Simulation summary

At the r²SCAN level, the complex formed by Sc at the Ga position and F at the N position (Sc$_\text{Ga}$–F$_\text{N}$) in wurtzite GaN [P6$_3$mc, #186] (charge +2, atom: Sc with 3 N at 2.02 to 2.05 Å and 1 F at 2.09 Å, part of the defect) shows a ground-state Bader charge of Sc of 1.90 e. At the r²SCAN level, Sc migration by the vacancy mechanism in TiSi [Pnma] (on Ti's site, paired with a vacancy of Ti, axes b < c < a) shows a Bader atomic charge of scandium in the transition-state configuration of 1.40 e, a magnetic moment of Sc at the transition state of 0 μ_B, a V$_{rel}$ (saddle point) of 10.1 Å³, a d$_{min}$(Sc-Si) at the TS of 2.58 Å and a d$_{min}$(Sc-Ti) at the TS of 3.08 Å. According to r²SCAN, vacancy-mediated migration of Sc in TiB$_2$ [P6/mmm, #191] (substitutional on the Ti site, paired with V_Ti) has a Bader atomic charge of scandium in the transition-state configuration of 1.55 e, a magnetic moment of Sc at the transition state of 0 μ_B, a V$_{rel}$ (saddle point) of 8.2 Å³, a d$_{min}$(Sc-B) at the TS of 2.39 Å and a d$_{min}$(Sc-Ti) at the TS of 3.00 Å. At the r²SCAN level, a single Sc impurity in OSG (SiCOH) with a CH3/Si ratio of 1 (total charge +1, sample mean over the set of cells) (remark: the glass is a bond-switching model; a saddle is unconfirmed; charge or spin leaves the guest in some cells) shows a Bader net charge q$_B$ of Sc at the top of the migration barrier of 2.04 e, a M$_{tot}$ (migration transition state) of 0.0 μ_B, a minimum Sc–neighbour separation at the saddle point of the migration path of 1.80 Å and a deformation energy of the glass at the diffusion transition state of 10.75 eV. At the r²SCAN level, interstitial Sc in amorphous Si$_2$N$_2$O (net charge +3, mean of per-cell minimum-energy sites) (remark: a learned potential made the glass; the guest binds to a flaw of the glass in some cells) shows a Bader charge on the Sc atom of 2.11 e and a total magnetic moment of 0.0 μ_B. At the r²SCAN level, vacancy-mediated migration of Sc in W$_2$C [P$\bar{3}$1m, #162] (substitutional on the W site, paired with V_W) shows a Q$_{Bader}$(Sc), lowest-energy state of 1.55 e, a magnetic moment of the scandium atom in the minimum-energy configuration of 0 μ_B, a defect-induced volume change upon relaxation, lowest-energy state of -0.6 Å³ and a shortest Sc–C interatomic distance in the most stable configuration of 2.17 Å.